compound; space group; experiment; theory; remark; enthalpy of formation [eV/atom]
rocksalt silver chloride; Fm3̄m; formation enthalpy -127 kJ/mol (cubic, 298 K); TPSS; doubtful: it includes the strain energy of another functional's geometry; -0.36